rev-vdW-DF2 gives MoS$_{3}$ (molybdenum trisulfide) [Pnma] (biaxially strained by +2.4% in the (001) plane, cell otherwise fixed) an effective mass of electrons of 1.21 m_e.